First-principles data

Crystal, Space group, Functional, Remark, Result
ternary skutterudite Ge3Ir2S3, R-3, "strained cells' levels (r2SCAN, without spin-orbit coupling)", -, deformation potential E_def of the valence band 3.7 eV
Pd8Au2Ge, C2/m, r2SCAN meta-GGA, -, volume 15 Å3/atom
Ni15Ti4O24, P-3m1, Boltzmann equation in r2SCAN+U, without scattering by spins, "ratio of maximum to minimum directional lattice thermal conductivity at 300 K from the Boltzmann transport equation with r2SCAN+U 1.08; lattice thermal conductivity along the least conductive direction at 300 K (BTE, r2SCAN+U) 14.69 W/m-K; orientation-averaged phonon thermal conductivity at T = 300 K from r²SCAN+U Boltzmann transport calculations 15.43 W/m-K"
NaHg7, Fm-3m, PBEsol with the coupling to phonons, relaxed again to a volume 9% smaller than its try's, electronic specific heat coefficient γ 10.83 mJ/(mol K²)
(20-21)-oriented LaNi4Cu surface, P-6m2, r2SCAN meta-GGA, -, surface energy 1.8 J/m²
Lu2GeTe, R-3m, r2SCAN meta-GGA, -, B0 67 GPa
Y3Ir3Zn, Cmcm, isotropic Eliashberg theory in PBEsol, -, isotropic Eliashberg Tc 0.4 K
Ca2Pd3Sb4, I4/mmm, r2SCAN meta-GGA, -, formation energy -0.8 eV per atom
NiIrF6, R-3, r2SCAN meta-GGA, -, net magnetic moment μ 0.4 Bohr magnetons per atom
CaVO2, I41/amd, "Meep, on r2SCAN with the gap of HSE06", -, extinction ratio of the wire-grid polariser at a wavelength of 193 nm 9.0 dB; wire-grid polarizer transmittance at 193 nm 58 %
CaV3O8, P-1, "r2SCAN+U, at 300 K with vibrations", -, r2SCAN+U volume at 300 K including vibrational effects 12.67 Å3/atom
Cu2GeTe2S, Cmc21, r2SCAN meta-GGA, without scattering by electrons, "r2SCAN-BTE κl ∥ a at 300 K 4.12 W/m-K; lattice thermal conductivity along the b axis at 300 K (BTE, r2SCAN) 3.94 W/m-K; κL along c at 300 K (r2SCAN-BTE) 3.55 W/m-K; mean κ_lat at 300 K with no phonon–isotope scattering (r2SCAN phonon BTE) 3.92 W/m-K; lattice contribution to the thermal conductivity at 300 K, maximized over direction (Boltzmann equation, r2SCAN functional) 4.12 W/m-K"